{"formula": "Al2Ti2W", "sg": "P4/mbm", "xc": "DFT (PBEsol)", "frequency of the lowest Γ-point optical mode (negative values denote imaginary frequencies) [cm-1]": 70.78}
{"formula": "Al4RhRu2", "sg": "R-3m", "xc": "DFT (PBEsol)", "elastic modulus C33 [GPa]": 289.1, "elastic modulus C44 [GPa]": 46.58, "isotropic Poisson ratio (VRH)": 0.328, "isotropic aggregate VP [km/s]": 6.234, "aggregate shear-wave velocity VS [km/s]": 3.157, "θD from elastic constants [K]": 431.4}
{"formula": "AsCu2LaP", "sg": "Cmcm", "xc": "r2SCAN meta-GGA", "ΔEf [eV per atom]": -0.80}
{"formula": "IrCu3Al3", "sg": "R3m", "xc": "DFT (PBEsol)", "near-Fermi-level density of states (DOS, window half-width ≈ 0.2 eV) [states/eV per atom]": 0.359}